Calculated properties

reaction Ru(PhEt)* → Ru(cyclo[C(CHCH3)CHCHCHCHCH])* + H* on Ru(10-11), PhEt: ethylbenzene | RPBE//rev-vdW-DF2 | energy barrier for the surface reaction from the adsorbed initial state 0.82 eV
dissociation of adsorbed CH₃NC into adsorbed CH₂NC and H on Mo(111) | r²SCAN+rVV10//rev-vdW-DF2 (remark: the same calculation in rev-vdW-DF2 missed its lab check) | energy barrier for the surface reaction from the adsorbed initial state 0.68 eV
dissociation of adsorbed NBN into adsorbed BN and N on Rh(211) | rev-vdW-DF2 (remark: this method missed its lab check; the barrier may be too low, as DFT didn't follow the whole path) | energy barrier for the surface reaction from the adsorbed initial state 0.62 eV
reaction Ti(CH3CH(CH3)O)2* → Ti(CH3CH(CH3)O)(CH3C(CH3)O)* + H* on Si-terminated C54-TiSi2(111) | RPBE//rev-vdW-DF2 (remark: the barrier may be too low, as DFT didn't follow the whole path) | energy barrier for the surface reaction from the adsorbed initial state 1.31 eV
B2* → 2 B* on Ir(111) | rev-vdW-DF2 (remark: this method missed its lab check) | energy barrier for the surface reaction from the adsorbed initial state 0.72 eV